Within r²SCAN, monoclinic C4Hf2NbTa3 in C2 is found to have an average nearest-neighbor distance around Nb (CN = 4) of 2.191 angstrom and an average nearest-neighbor distance around Ta (CN = 4) of 2.175 angstrom.